Q: What does LDA give for zincblende ZnO with 4.17% Sn and 4.17% charge-compensating vacancies on the cation sublattice (fully relaxed, single Zn44Sn2O48 SQS) (remark: not checked against measurements)?
A: The ΔE vs. wurtzite (B4) is 22.0 meV per formula unit.

Task: estimate the binary-encounter-Bethe (BEB) theory on Hartree-Fock orbitals with an ωB97M-V threshold result for gaseous TeCl(NEt2) (name: chloro(diethylamido)tellurium) (remark: not checked against measurements).
Answer: total EI cross section (10 eV) 0.593 Å², total EI cross section (12 eV) 1.42 Å², total EI cross section (15 eV) 3.51 Å², total EI cross section (20 eV) 8.07 Å², total EI cross section (30 eV) 14.5 Å² and total EI cross section (50 eV) 19.7 Å²

Q: What does HSE06 give for Si on Hf's site next to W on Hf's site in monoclinic HfO2 (P21/c) (charge -1, spin 1/2, about C1 symmetry, nucleus: Hf with 7 O at 2.05 to 2.26 Å, 3.37 Å from the atom with the most spin) (remark: hardly checked against measurements for such a metal; may be spin-contaminated; the isotropic part lacks core polarization)?
A: The A_iso(¹⁷⁷Hf) is 26.5 MHz and the axial part (A∥ − A_iso)/2 of the ¹⁷⁷Hf hyperfine tensor is -0.72 MHz.

Task: estimate the harmonic transition-state theory on RPBE//rev-vdW-DF2 result for the loss of one F atom from adsorbed CF4 to the Ir(100) surface, leaving CF3* and F*.
Answer: log10 of the forward rate constant in s⁻¹ at 200 °C -8.0, log10 of the forward rate constant in s⁻¹ at 300 °C -4.2, log10 of the forward rate constant in s⁻¹ at 400 °C -1.6, log10(k_rev/s⁻¹) at 300 °C, per site at unit coverages -3.1 and log₁₀ of the surface reaction probability per collision from the gas phase at 300 °C -19.7